First-principles data

Compound  Symmetry  System  Method  Remark  Result
monoclinic HfO2  P21/c  interstitial Cu, in its lowest form at each charge  r²SCAN  not checked against measurements  V_rel (q = +1, EF = VBM) 5.8 Å^3; Ω_rel for q = +1 with EF at the conduction-band minimum 6.7 Å^3; slope of defect formation energy vs. (001) biaxial tensile strain, charge state +1, Fermi level at VBM -105 meV/%; strain sensitivity of the charged-state formation energy at the VBM, q = +1, uniaxial tensile stress along [100], signed per unit tensile strain -5 meV/%
the aqueous equilibrium [Hf(OH)6]²⁻ + C2H5NO2 ⇌ [Hf(C2H4NO2)(OH)5]²⁻ + H2O  -  ligand, in any protonation state: glycinate  r2SCAN-D4/SMD//B3LYP-D4 with no outer waters  not checked against measurements, and ωB97M-V/SMD's mean absolute error on binding constants is 8.1 log units  base-10 logarithm of the equilibrium constant at 25 °C 4.1
amorphous indium zinc oxide with an atomic In:Zn ratio of 1:1  -  O atom (bonded to 1 In and 2 Zn; 3.16 Å from the defect) at an O vacancy holding one H (charge +1; as H on metal; the missing O was bonded to 1 In and 3 Zn; nearest metals Zn at 1.9 Å, In at 1.9 Å, Zn at 2.1 Å, Zn at 2.6 Å and Zn at 3.3 Å)  HSE06 on r2SCAN geometries  such values missed their lab check; a learned potential made the glass  nuclear quadrupole coupling constant C_Q of ¹⁷O 4.85 MHz
WF4 adsorbed on W(110)  -  -  optB88-vdW//rev-vdW-DF2  the same calculation in rev-vdW-DF2 missed its lab check  adsorption energy E_ads (negative = bound) -4.33 eV; formation energy, ΔE_form, using solid W, HF gas and H2 gas as references -4.42 eV
conversion of surface-bound cyclo[C(CH2CH3)CH(O)CHCHCHCH] to cyclo[C(CH2CH2)CH(O)CHCHCHCH] by O adatoms, with OH* as co-product, on Ru(10-11)  -  -  rev-vdW-DF2  this method missed its lab check  activation barrier with respect to the separately adsorbed reactants 1.38 eV
amorphous Al2O3 with 7.2 OH/nm²  -  reaction O-H* + AlMe2(OiPr) → O-AlMe(OiPr)* + CH4 (AlMe2(OiPr) = isopropoxodimethylaluminium) at a full inhibitor layer of (dimethylamino)trimethylsilane (bound by SiMe3(NMe2) + H* → SiC3H9* + C2H7N; 2.7 per nm²), less one molecule per cell,, 1.11 nm² surface unit cell, gas-phase pressure of 10 Pa  transition-state theory on rev-vdW-DF2//r2SCAN+rVV10  not checked against measurements; one patch of a glass that a learned potential made; the slab has a lower form; with estimated vibrations  log k (base 10, k in s⁻¹) for the surface reaction from the adsorbed state at 250 °C 7.9
the gas-phase dissociation AlHBr2⁻ → AlBr2 + H⁻  -  -  ωB97M-V//ωB97X-D3(BJ)  not checked against measurements  fragmentation energy at 0 K 3.77 eV
hexagonal lanthana  P-3m1  Zn on the La site (Zn_La), spin state with total moment 0 μB for defect charge -1 and 1 μB for defect charge -2  HISS  one charge is never the lowest (negative U); one vibration describes it poorly; the host also self-traps holes; such values missed their lab check  emission FWHM at 0 K for hole capture in charge state -2 0.47 eV